Within r2SCAN, an O atom (bonded to 1 In, 2 Ga and 1 Zn at 1.88 to 2.28 Å) in amorphous InGaZnO4 generated with a cooling rate of 270 K/ps (defect-free, melt-quenched sample 6) (remark: such values missed their lab check; a learned potential made the glass) is found to have a NQCC C_Q for ¹⁷O of 3.45 MHz and an EFG asymmetry parameter η of 0.76.